DFT results

formula; symmetry; functional; remark; conduction-band effective mass [m₀]
ScBi2SbTe6; Pm; HISS; doubtful; 0.29
monoclinic ordered KIrTe0.5Se1.5; #8; HLE17; doubtful; 0.41
monoclinic Ag3La2GaO6; #12; DFT (LDA); -; 0.56
orthorhombic CsAu2As; #63; DFT (r2SCAN); -; 0.20
monoclinic Fr4Na3AgS4; #12; DFT (PBEsol); -; 0.29
Ti3SiO8; P3m1; DFT (r2SCAN); -; 1.31
In3Al2PSb4; Cm; MS-PBEl; -; 0.05
monoclinic ordered Sr0.25Ca0.75O3; #5; DFT (PBEsol); -; 1.45
tetragonal Ba2HfSe4; #139; DFT (PBEsol); doubtful; 0.19
LaLu3Al4O12; Im-3m; hybrid DFT (HSE06); -; 0.45
triclinic ordered Cu2HgSiS2Te0.5Se1.5; #1; DFT (r2SCAN); doubtful: the gap is so narrow that the bands may be inverted; 0.11
tetragonal BeZnSnGeP4; #82; HSE12s; doubtful; 0.58